Simulation summary

Crystal	Symmetry	Case	Theory	Remark	Result	measured
LaCu10In	Pmmm	Pt substituting for Cu (site 3 of 5), 1 in 20	r2SCAN+rVV10	-	substitution energy E$_{sub}$ -1.00 eV	-
Pd3PtGe2	C2/c	(001) surface, 5.7 Å film	PBEsol	doubtful: this method may have relaxed the cell to another structure than the given one	electronic density of states near the Fermi level (within about 0.2 eV) 0.557 states/eV per atom	-
KNaCdSnS4	I-4	(100) surface, 17.4 Å film	r2SCAN+rVV10	-	surface energy per unit area 0.45 J m⁻²	-
monoclinic Mo$_{3}$WSe$_{6}$S$_{2}$	No. 8	-	HSE06+D3(BJ)	doubtful: it includes the strain energy of another functional's geometry	excess enthalpy over a mechanical mixture of Imm2 Mo$_{3}$WS$_{8}$ and Imm2 Mo$_{3}$WSe$_{8}$ 1.505 meV/atom	-
cubic MgLa$_{4}$Ru	No. 216	Mn replacing Ru (Mn$_\text{Ru}$), 1 of 4 replaced	PET-OMat-S (machine-learned potential)	-	substitution energy E$_{sub}$ 1.69 eV	-
orthorhombic CsNa$_{2}$As	No. 59	neutral Na-site vacancy (V$_\text{Na}$), relative to the pure elements, supercell of 32 atoms	PBEsol	-	defect formation energy 0.97 eV	-
layered LiRhO$_{2}$(11-20) slab	-	9.1 Å thick film	r²SCAN	-	surface energy per unit area 2.27 J m⁻²	-
monoclinic In$_{3}$GaAs$_{4}$	No. 8	Al replacing Ga (Al$_\text{Ga}$) (site 1 of 2), 1 of 6 replaced	HSE06	doubtful: it includes the strain energy of another functional's geometry	substitution energy E$_{sub}$ -0.35 eV	-
trigonal MnTe$_{2}$ (manganese ditelluride)	No. 164	2D sheet, N = 3 layers	HSE06	-	work function 5.12 eV	-
TiO2(B)	C2/m	V substituting for Ti (5-fold site), 1 in 12	DD-RSH-CAM	-	theoretical largest gap near E$_{F}$ 5.356 eV; theoretical E$_{gap}$ (HOMO-LUMO) 5.356 eV; total spin moment per cell 1 μB; highest spin moment of any atom 0.818 μB	TiO2 (TiO2 (B), C2/m): band gap = 3.0 eV (n-type)
hexagonal Ru$_{7}$Rh	No. 187	Mn replacing Ru (Mn$_\text{Ru}$) (site 4 of 4), 14.3% Mn doping	r2SCAN+rVV10	-	electronic density of states near the Fermi level (within about 0.4 eV) 0.912 states/eV per atom	-
alpha-TiPt(110) slab	-	8.2 Å thick film	r2SCAN+SOC	doubtful: it includes the strain energy of another functional's geometry	surface energy per unit area 2.06 J m⁻²	-
BaThSb2	R-3m	(11-20) surface, 6.9 Å film	r2SCAN+SOC	doubtful: it includes the strain energy of another functional's geometry	surface energy per unit area 0.92 J m⁻²	-
hexagonal PdS (palladium sulfide)	No. 194	(11-20) slab, 10.8 Å thick film	LDA	-	work function 5.35 eV	-
monoclinic La$_{3}$Ni$_{8}$Sn	No. 8	neutral Ni-site vacancy (V$_\text{Ni}$) (site 4 of 4), relative to the pure elements, supercell of 36 atoms	r²SCAN	-	defect formation energy 0.98 eV	-
rhombohedral Ta$_{3}$Nb$_{3}$Pd$_{2}$	No. 155	-	PBEsol	-	electronic density of states near the Fermi level (within about 0.4 eV) 1.044 states/eV per atom	-